Simulation summary

initially bare monoclinic HfO2(-111), after adsorbing 6.9 HCl per nm², reaction HCl(g) → HCl(surface, split or whole), 1.31 nm² cell | HSE06//r2SCAN+rVV10 (remark: not checked against measurements; a rebuilt layer, which a real surface needn't reach) | mean reaction energy (from 5.3 per nm² up to this coverage) -0.42 eV
Zr(NEtMe)4 adsorbed on bare rutile SnO2(110), 0.58 intact molecules per nm² | RPBE-D3//r2SCAN+rVV10 (remark: not checked against measurements; the gap nearly closes, so it's sensitive to the cell and method; depends on the slab's thickness; at best metastable, as a reacted form is lower in r2SCAN+rVV10) | adsorption energy (negative if bound) -2.71 eV
In-Ga-Zn oxide (amorphous, 4:2:3 metal atomic ratio), In atom (bonded to 6 O; 3.71 Å from the defect) at an O vacancy with one H 3.5 Å away (charge -1; as H on metal; the missing O was bonded to 3 In and 1 Zn; the metals nearest to the vacant site are In at 1.9 Å, In at 2.2 Å, In at 2.2 Å, In at 2.4 Å and Zn at 2.9 Å) | HSE06 on r2SCAN geometries (remark: such values missed their lab check, which had only other elements; a learned potential made the glass; it may ionize in a larger cell; metals trap two of the electrons, and in HSE06 such forms are almost never as stable as charge +1) | quadrupole coupling C_Q of ¹¹⁵In 66 MHz
OH-terminated α-cristobalite SiO2(101) bearing 4.9 single Si–OH groups per square nanometer, N atom (in C8H19MoN2S; bonded to C and Mo; one of 2 alike) of the adsorbed product of the step O-Mo(NtBu)2(NMe2)* + H2S → O-Mo(NtBu)2(SH)* + HNMe2 (earlier: Mo(NtBu)2(NMe2)2 binds at O-H and loses NMe2 as HNMe2), adsorbate coverage of 0.61 per nm² | r2SCAN on r2SCAN+rVV10 geometries (remark: the product may have lower forms) | Bader charge of N (ground state) -1.11 e | Bader charge of N (with the core hole, counting its charge) -1.04 e | adsorbate's gain of Bader electrons with the core hole (which overstates the charge transfer) 0.16 | range of the initial-state N 1s shifts over the like atoms (highest less lowest) 0.18 eV
the aqueous cleavage of the B-O bond of B(OH)2-OSi(OH)3 (a cluster model of borosilicate glass) by water, 2 further explicit waters, in pure water, an alternative to the lowest path found, associative path | ωB97M-V/SMD//B3LYP-D4 (remark: this method missed its lab check) | Gibbs energy barrier at 25 °C (largest rise from the reactants or any minimum reached first) 74.0 kJ/mol
reaction Al(N(CH3)2)3* → Al(N(CH3)2)2* + N(CH3)2* on Al/Ni-terminated NiAl(110) precovered with 2.4 Me-amd per nm², 1.64 nm² cell, Me-amd: N,N'-dimethylacetamidinate | rev-vdW-DF2 (remark: this method missed its lab check on clean surfaces' barriers; the saddle has no imaginary mode on a rigid slab) | activation barrier from the adsorbed reactant 0.95 eV | energy of the transition state less that on the clean surface, both relative to the gas 1.42 eV
Al2Sc (Fd-3m), free-standing 1.16 nm thick (110) film, 9 atomic layers, both faces Al-terminated, 300 K, current along [1-10] | PBEsol on rescaled r2SCAN geometries (remark: not checked against measurements) | ballistic conductance per width 6.62 G₀/nm | ballistic conductance per cross-sectional area 0.445 ×10¹⁵ S/m² | ratio to the bulk's ballistic conductance per area 0.816 | ratio to the bulk's conductivity (at the same constant relaxation time) 0.730
organosilicate glass (SiCOH) with CH2 as a quarter of its bridges (modelled as Si32C16O48H32), one HF molecule, at one cell's bottleneck, in a ring of 8 Si, 2 C and 6 O atoms, centred 2.17 Å from the nearest atom of the undisturbed glass, closest contact H to O 1.57 Å | r2SCAN+rVV10 (remark: not checked against measurements; the glass is a bond-switching model) | barrier to permeation (highest point of the easiest path through the glass, relative to the free gas) -0.04 eV | barrier to diffusion (highest point of the easiest path through the glass, relative to the lowest site) 0.55 eV | zero-point correction to the barrier to permeation 0.09 eV
amorphous SiBCN with 8 at.% H (Si28B24N54C8H10 model), reaction B-N + HBr → B-Br + H-N of one molecule with one B-N bond, at a single 1.45 Å bond chosen for a low-lying transition state, where the attacked B has 3 N neighbours and the leaving N has 1 H and 2 B neighbours at 104° and 118° to that bond, in the product | r2SCAN+rVV10 (remark: the glass is a bond-switching model; the molecule splits at another bond first; the attacked bond doesn't fully break) | Bader charge of the attacked B 2.16 e | Bader charge of the leaving N -1.77 e | Bader charge of the molecule's Br -0.59 e | Bader charge of the transferred H 0.45 e
HfSiO4 (I41/amd), Fe on Hf's site, charge -1, spin 5/2, about D2d symmetry, nucleus: Si with 4 O at 1.61 to 1.64 Å, 2.99 Å from the atom with the most spin, mean of 2 alike | DD-PBE0 on HSE06 geometries | net spin on the atom (in its Voronoi cell) 0.001 electrons
bond scission in adsorbed SiBrN(CH3)2 yielding SiN(CH3)2* + Br* on the Si/Ti-terminated (131) plane of the C54 polymorph of TiSi2 (Miller indices for a < b < c) | rev-vdW-DF2 (remark: an earlier saddle may be higher) | Si-Br distance in the transition state (breaking bond) 3.64 Å | magnitude of the transition state's imaginary frequency (rigid slab) 38 cm-1 | net Bader charge on the adsorbate in the transition state -0.53 e | zero-point correction to the forward barrier -0.02 eV
bare Re(0001), ordered monolayer of the carboxylic acid C11H5F17O2 (R-COOH → RCOO* + ½ H2, R = 1H,1H,2H,2H-perfluorodecyl), 2.54 molecules per nm², 1 per cell | rev-vdW-DF2 (remark: this kind of calculation missed its lab check) | monolayer thickness (from the uncoated surface's top atom to the molecules', not counting H) 11.8 Å
hydrolytic cleavage of the aluminum–arsenic bond of the AlAs model compound Al(OH)2(H2O)-AsH2 by H2O in an aqueous medium, 3 further explicit waters, in pure water, an alternative to the lowest path found, hydrolysis | ωB97M-V/C-PCM//B3LYP-D4 (remark: this method missed its lab check; the metal has fewer neighbors than in many solids, so may react far more easily than its film; the metal may hold too few waters; ωB97M-V's barriers on metals are below measured ones) | Gibbs energy barrier at 25 °C (largest rise from the reactants or any minimum reached first) 63.2 kJ/mol
the reaction CHCHCCH* → CHCCH* + CH* on Mo/Si-terminated tetragonal MoSi2(110) | rev-vdW-DF2 | C-C distance in the transition state (breaking bond) 2.04 Å | magnitude of the transition state's imaginary frequency (rigid slab) 412 cm-1 | net Bader charge on the adsorbate in the transition state -3.12 e | zero-point correction to the forward barrier -0.13 eV
near-interface hydrogen interstitial in a-Al2O3/ML-MoS2, depth of 5.7 Å in amorphous Al2O3 from interface 2, 1 O neighbor(s) in charge state +1, 2 Al neighbor(s) in charge state -1 | HISS (remark: one site in one model; one charge is only metastable; its depth differs with its charge; the same calculation in HSE06 missed its lab check) | transition level above valence band of monolayer MoS2 (+1/0) 4.83 eV | transition level above valence band of monolayer MoS2 (+1/-1) 2.64 eV
NO adsorbed on Ge(100)-(2×1) with one OH and one H per dimer, all OH on the same side of the row, coverage 0.78 per nm², reacted: its N on 2 Ge, inserted into a surface bond, and in the surface 1 Ge-Ge bond opened | HSE06-D3//r2SCAN+rVV10 (remark: not checked against measurements; other products may be lower) | reactive adsorption energy from the gas (negative if exothermic) -0.71 eV
Mo(acac)3 adsorbed on Mo(110) precovered with 8.0 CO per nm², 1.75 nm² cell, acac: acetylacetonate | rev-vdW-DF2 | longest C-O bond length within the adsorbate 1.40 Å
a shorted capacitor of polar (Pca21) Hf0.5Zr0.5O2 (001) between W(110) electrodes, 8 cation planes thick, ordered alloy, bcc W strained to fit the film, single domain, polarization counted from cubic fluorite, with Ge in place of all the outermost cations at its top interface, polarized away from the top interface | r2SCAN+rVV10 (remark: not checked against measurements) | mean out-of-plane polar cation-anion offset in the bulk 0.29 Å
H interstitial in amorphous In-Ga-Zn-O (In:Ga:Zn = 5:1:6), model 1 (162 atoms/cell) | HISS + transition-state theory with r2SCAN prefactors (remark: a learned potential made the glass; the activation energy is too high, to judge by measurements) | log10 of the diffusivity's Arrhenius prefactor in cm²/s (charge +1, 100 to 400 °C) -1.1
post-reaction complex for the gas-phase ligand metathesis InF3 + SiCl(CH3)3 → InClF2 + SiF(CH3)3, singlet state | r2SCAN-D4//ωB97X-D3(BJ) (remark: not checked against measurements) | enthalpy at 298 K relative to the separated reactants -178.9 kJ/mol
hydroxylated α-Al2O3(0001) termination with 15.3 μ-OH/nm², Cl atom (in CH3AlClO3; bonded to Al; accepting 2 H bonds from O) of the adsorbed product of the step O-AlMeCl* + O3 → O-AlCl(CH2-OOOH)* (earlier: AlMe2Cl monomer binds at O-H and loses Me as CH4), adsorbate coverage of 0.73 per nm² | r2SCAN ΔSCF on r2SCAN+rVV10 geometries (remark: not checked against measurements; the product may have lower forms) | core-level Cl 2p3/2 binding-energy shift (relative to Cl bonded to Al in gaseous AlMe2Cl) -3.08 eV | initial-state part of the Cl 2p3/2 shift (relative to Cl bonded to Al in gaseous AlMe2Cl) -1.89 eV | final-state (screening) part of the Cl 2p3/2 shift (relative to Cl bonded to Al in gaseous AlMe2Cl) -1.19 eV
Al(CH3)2Br* → Al(CH3)Br* + CH3* on D0₂₃ ZrAl3(110) (Al-terminated) | RPBE//rev-vdW-DF2 (remark: no saddle, as the path falls straight to the products; the top lies below the separated reactants or products) | energy of the proposed path's top above the adsorbed reactant -0.05 eV | energy of the proposed path's top relative to the gas-phase reactant -0.69 eV
amorphous indium gallium oxide with an atomic In:Ga ratio of 3:1, In atom (bonded to 5 O at 2.01 to 2.34 Å), quenched structure 5, no defects | r2SCAN meta-GGA (remark: such values missed their lab check, which had only other elements; a learned potential made the glass) | quadrupole coupling C_Q of ¹¹⁵In -342 MHz | field-gradient asymmetry η 0.70
gaseous RhClBr, name: bromochlororhodium | G0W0@ωB97X-D3(BJ)//ωB97X-D3(BJ) (remark: not checked against measurements) | binding energy of occupied level 1 (counted from the highest, with levels of like energy grouped) 10.4 eV | binding energy of occupied level 2 (counted from the highest, with levels of like energy grouped) 10.5 eV | binding energy of occupied level 3 (counted from the highest, with levels of like energy grouped) 10.8 eV | binding energy of occupied level 4 (counted from the highest, with levels of like energy grouped) 11.8 eV | binding energy of occupied level 5 (counted from the highest, with levels of like energy grouped) 11.8 eV | binding energy of occupied level 6 (counted from the highest, with levels of like energy grouped) 12.0 eV